{"formula": "Hf₂Ni₅Ir", "sg": "Pbam", "xc": "r2SCAN meta-GGA", "avg. Bader vol. (Hf) [Å^3]": 11.8, "avg. Bader vol. (Ni) [Å^3]": 12.6, "avg. Bader vol. (Ir) [Å^3]": 18.5}
{"formula": "C16H6O10V2", "sg": "I4122", "xc": "r2SCAN+rVV10", "avg. Bader vol. (V) [Å^3]": 7.1, "avg. Bader vol. (H) [Å^3]": 6.3, "avg. Bader vol. (C) [Å^3]": 9.4, "avg. Bader vol. (O) [Å^3]": 15.4}
{"formula": "RuRhAl₂", "sg": "Fm3̄m", "xc": "r2SCAN meta-GGA", "formation energy per atom [eV per atom]": -1.0}
{"formula": "Mg14ZnGa", "sg": "Amm2", "xc": "r2SCAN meta-GGA", "optical absorption per unit volume of a small spherical particle in water between 400 and 700 nm [μm²/μm³]": 4.6, "optical absorption per unit volume of a small spherical particle in water between 700 and 1350 nm [μm²/μm³]": 1.2}